bare W(110) against amorphous Si₃N₄ having 4.3 NH₂ and 4.3 NH sites per nm², initial uptake of HfCl4 after the inhibitor isopropanol (100 Pa; a full layer wherever it stays), precursor at 10 Pa by transition-state theory on r2SCAN+rVV10 (no better than guessing on published processes) (remark: this method missed its lab check on sticking probabilities; first steps on ideal surfaces, not a film's selectivity; one patch of a glass that a learned potential made; the slab has a lower form; this approach missed its lab check on selectivity; uptake on Si3N4 is rough; uptake on W(110) is rough) -> log10 uptake rate on W(110) minus log10 uptake rate on Si₃N₄ at 150 °C -10.0, log10 uptake rate on W(110) minus log10 uptake rate on Si₃N₄ at 250 °C -9.0, log10 uptake rate on W(110) minus log10 uptake rate on Si₃N₄ at 350 °C -9.0